First-principles data

Pt8Zr (I4/mmm), (211) face
functional: r²SCAN
surface energy: 2.1 J m⁻²

Ru13Mn3 (Amm2), (211) face
functional: r²SCAN
surface energy: 2.7 J m⁻²

Ni2Lu4C5 (Pmm2), (010) face, without spin polarization
functional: r²SCAN
surface energy: 1.8 J m⁻²

Ag2HgSiS4 (Pna21), (100) surface
functional: r²SCAN
surface energy: 0.2 J m⁻²

orthorhombic perovskite CrScO3, (001) face
functional: r²SCAN+U
surface energy: 1.9 J m⁻²

B20 MnSi, (201) face
functional: r²SCAN
surface energy: 1.9 J m⁻²

BeNi4Co (P4/mmm), (001) face
functional: r²SCAN
surface energy: 2.5 J m⁻²

Pd7Nb (C2/m), (001) face
functional: r²SCAN
surface energy: 1.6 J m⁻²